Calculated properties

Sc2Ti2O7 [C2/m], -0.75% uniaxial strain along [100] / GGA-PBEsol / a: 6.296 Å / b lattice parameter: 8.917 Å / lattice parameter c: 5.175 Å / density ρ: 3.458 g/cm³ / average nearest-neighbor distance: 1.871 Å / minimum distance from Sc to its nearest neighbors: 2.040 Å
Fe$_{2}$Ni [P-3m1] / RPBE / total magnetic moment per atom: 1.9 Bohr magnetons per atom